{"compound": "Sn4S4Te3Se", "space_group": "Pm, #6", "method": "LDA", "density of states within about 0.4 eV of the Fermi level [states/eV per atom]": 0.222}
{"compound": "Cr3Si-type Nb3Rh", "system": "cadmium on the rhodium site (Cd_Rh), 12.5% Cd doping", "method": "GGA-PBEsol", "density of states within about 0.4 eV of the Fermi level [states/eV per atom]": 0.941}
{"compound": "W2Cr2CN3", "space_group": "P-6m2", "method": "AM05", "density of states within about 0.4 eV of the Fermi level [states/eV per atom]": 0.573}
{"compound": "ScRuAl5", "space_group": "P4/mmm", "method": "vdW-DF3-opt2", "density of states within about 0.4 eV of the Fermi level [states/eV per atom]": 0.379}
{"compound": "Y2Cr2CSi2", "space_group": "C2/m, #12", "method": "GGA-PBEsol", "density of states within about 0.4 eV of the Fermi level [states/eV per atom]": 0.493}
{"compound": "Ca2Ir4ZnP3", "space_group": "P-4m2", "system": "neutral Zn-on-P antisite (5-fold site), 30-atom cell", "method": "r2SCAN+SOC", "density of states within about 0.4 eV of the Fermi level [states/eV per atom]": 0.339}
{"compound": "TiMn2", "space_group": "Fd-3m, #227", "system": "magnesium on the manganese site (Mg_Mn), 1/16 substitution", "method": "GGA-PBEsol", "density of states within about 0.4 eV of the Fermi level [states/eV per atom]": 1.201, "spin polarisation near the Fermi level [%]": 7.71, "net spin moment of the cell [μB]": 3.418, "largest spin moment on one atom [μB]": 0.360}
{"compound": "Ti5RhPd4", "space_group": "P4/mmm, #123", "system": "hafnium on the titanium site (Hf_Ti) (site 3 of 3), 1/20 substitution", "method": "r2SCAN+SOC", "density of states within about 0.4 eV of the Fermi level [states/eV per atom]": 1.143}